formula, system, method, remark, result
CHCHO adsorbed on the Ru(101̄5) surface, -, rev-vdW-DF2, -, Bader charge on the adsorbate (net) -0.78 e; ΔΦ upon adsorption (1 adsorbate per 1.35 nm²) -0.19 eV; top harmonic vibrational frequency of the adsorbed species 3007 1/cm
SiH₃ adsorbed on the Mo(111) surface, -, rev-vdW-DF2, -, Bader charge on the adsorbate (net) -0.67 e; ΔΦ upon adsorption (1 adsorbate per 1.2 nm²) 0.07 eV; top harmonic vibrational frequency of the adsorbed species 1427 1/cm
Al(CH₃CH(CH₂)CH₃)2 on the Al/Ni-terminated NiAl(110) surface, -, rev-vdW-DF2, -, Bader charge on the adsorbate (net) 0.40 e; ΔΦ upon adsorption (1 adsorbate per 0.94 nm²) -0.32 eV; top harmonic vibrational frequency of the adsorbed species 2992 1/cm
atomic H adsorbed on Si-terminated tetragonal MoSi2(112) precovered with 4.8 Cl per nm², 1.24 nm² cell, rev-vdW-DF2, -, Bader charge on the adsorbate (net) -0.33 e; adsorption-induced work function shift Δφ -0.04 eV; top harmonic vibrational frequency of the adsorbed species 1742 1/cm
surface-bound SiHN(CH₃)₂ on silicon-terminated Mo₃Si(110), -, rev-vdW-DF2, "some starts fell apart, so it may be short-lived", Bader charge on the adsorbate (net) -0.07 e; ΔΦ upon adsorption (1 adsorbate per 1.35 nm²) -0.47 eV; top harmonic vibrational frequency of the adsorbed species 3025 1/cm
"HCOOH adsorbed on bare Ge(100), with buckled dimers (p(2×2))", "coverage 0.78 per nm², intact", r2SCAN+rVV10, -, "Bader charge on the adsorbate (net, positive for electron loss) -0.03 e; vacuum level shift upon adsorption -0.05 eV"
Ir(cyclo[CCHCHCHCH])(cod) adsorbed on Ir(111), "cod: 1,5-cyclooctadiene", rev-vdW-DF2, -, Bader charge on the adsorbate (net) 0.16 e; ΔΦ upon adsorption (1 adsorbate per 1.61 nm²) -1.36 eV; top harmonic vibrational frequency of the adsorbed species 3102 1/cm
Cp adsorbed on Rh(211), -, rev-vdW-DF2, -, Bader charge on the adsorbate (net) -0.14 e; ΔΦ upon adsorption (1 adsorbate per 1.07 nm²) -0.64 eV; top harmonic vibrational frequency of the adsorbed species 3110 1/cm